DFT results

crystal & case & theory & remark & closest Ag-Cu approach [Å] & q_Bader(Ag solute) [e] & dilation normal to the GB plane relative to the clean GB [Å] \\
\hline
Ag at the Σ7 (321)[-111] symmetric tilt grain boundary in fcc Cu & substituting for Cu, 4.18 solute atoms per nm² & DFT (r2SCAN) & the solute changed the boundary's structure & 2.60 & -0.05 & 0.16 \\